Calculations on a C-for-B substitution (CB) (site 2 of 3) in AlCrB3 in No. 8 (1 out of 18) with MACE-MPA-0 (machine-learned potential) yield a substitutional energy of 1.26 eV.
Calculations on a P-for-O substitution (PO) in TiO2 in No. 152 (1 out of 18) with DFT-r2SCAN (remark: doubtful: it includes the strain energy of another functional's geometry) yield a substitutional energy of 5.74 eV.
Calculations on a P-for-Te substitution (PTe) (site 1 of 4) in MoWS2Te2 in No. 156 (1 out of 12) with SevenNet-0+D3(BJ) (machine-learned potential) yield a substitutional energy of -0.15 eV.
Calculations on a Cl-for-S substitution (ClS) (next to 3 Ta) in TaNbS2Se2 in No. 156 (1 out of 8) with PBE+D3(BJ) yield a substitutional energy of -0.42 eV.
Calculations on Ge substituting for N (next to 3 Si and 1 Zn) in ZnSiN2 in P3m1 (1 in 18) with r2SCAN+D3(BJ) (remark: doubtful: it includes the strain energy of another functional's geometry) yield a substitutional energy of 4.66 eV.
Calculations on a Li-for-Zn substitution (LiZn) in ZnMg3O4 in No. 221 (1 out of 4) with PW91 (remark: doubtful: it includes the strain energy of another functional's geometry) yield a substitutional energy of -0.20 eV.
With DFT-PBEsol, we obtain for a Ge-for-Sb substitution (GeSb) (next to 3 Al and 1 In) in AlInSb2 in No. 160 (1 out of 14) (remark: doubtful) a substitutional energy of 0.63 eV.
Calculations on a Nb-for-Hf substitution (NbHf) (site 1 of 2) in Hf3C2N in No. 12 (1 out of 15) with DFT-PBEsol yield a substitutional energy of 1.07 eV.
Calculations on a Hg-for-Al substitution (HgAl) (3-fold site) in Al2NP in No. 156 (1 out of 18) with PET-MAD-S 1.6+D3(BJ) (machine-learned potential) yield a substitutional energy of 2.43 eV.
Calculations on an Al-for-Mg substitution (AlMg) (site 3 of 3) in Mg5CdTe6 in No. 5 (1 out of 15) with r2SCAN+D3(BJ) (remark: doubtful: it includes the strain energy of another functional's geometry) yield a substitutional energy of 1.81 eV.
With DFT-r2SCAN, we obtain for a Bi-for-Ti substitution (BiTi) in TiHf3N2 in No. 9 (1 out of 6) (remark: doubtful: it includes the strain energy of another functional's geometry) a substitutional energy of 4.04 eV.
With DFT-PBE, we obtain for S substituting for N (next to 3 Ga and 1 In) in In3Ga2AlN6 in Cm (1 in 18) a substitutional energy of 0.53 eV.
With DFT-PBEsol, we obtain for a P-for-Si substitution (PSi) (site 1 of 3) in SnSiC2 in No. 156 (1 out of 9) a substitutional energy of 1.82 eV.
Calculations on I substituting for Se in Hg3SeTe2 in I-4m2 (1 in 5) with DFT-PBEsol (remark: doubtful) yield a substitutional energy of -0.21 eV.
Calculations on a Nb-for-W substitution (NbW) in MoWS4 in No. 187 (1 out of 4) with DFT (LDA) (remark: doubtful: it includes the strain energy of another functional's geometry) yield a substitutional energy of -0.62 eV.
Calculations on a Pb-for-Li substitution (PbLi) in Ag2NaLiO2 in No. 15 (1 out of 4) with DFT-r2SCAN (remark: doubtful: it includes the strain energy of another functional's geometry) yield a substitutional energy of 2.72 eV.